{"compound": "Rb4U3O16As2", "space_group": "#11", "method": "r2SCAN with spin–orbit coupling", "hole-band spin splitting [meV]": 0.00, "linear-in-k valence-band spin-splitting parameter [eV Å]": 0.00, "magnitude of the conduction-band spin splitting [meV]": 0.00, "conduction-band spin-splitting coefficient α [eV Å]": 0.00}
{"compound": "Sr2ZnO6H6", "space_group": "#14", "method": "r2SCAN with spin–orbit coupling", "hole-band spin splitting [meV]": 0.00, "linear-in-k valence-band spin-splitting parameter [eV Å]": 0.00, "magnitude of the conduction-band spin splitting [meV]": 0.00, "conduction-band spin-splitting coefficient α [eV Å]": 0.00}